Simulation summary

Task: estimate the r²SCAN result for Heusler Rh₂MnGe in Fm-3m.
Answer: largest local moment 3.87 μ_B, volume magnetization μ0M 1.06 T, absolute spin polarisation at the Fermi level 83 % and E(lowest non-FM order) − E(FM) 48 meV per magnetic atom
As measured, Rh2MnGe (Fm-3m) has a saturation moment per atom of 1.16 μB (L2_1 Heusler).